First-principles data

Task: estimate the HSE06 result for a substitutional Hg impurity at the Al site (HgAl) (5-fold site) in Al₃AgAu₄Ca₂ [C222] (1 of 9 replaced).
Answer: density of states within about 0.4 eV of the Fermi level 0.352 states/eV per atom

Q: What does PBEsol give for Nb₉Zr₂ [C2/m]?
A: The density of states within about 0.4 eV of the Fermi level is 1.365 states/eV per atom.

Q: What does r2SCAN+rVV10 give for a (100)-oriented surface of GaAg₂Ca [Pnma] (11.6 Å slab) (remark: doubtful)?
A: The density of states within about 0.2 eV of the Fermi level is 0.369 states/eV per atom.

Task: estimate the HSE06 result for a (100)-oriented surface of VTlK₂Se₄ [I4̄2m] (7.8 Å slab).
Answer: mean distance to the nearest neighbour 2.628 Å, distance between the film's outermost nuclei 6.732 Å and shortest distance between two atoms 2.245 Å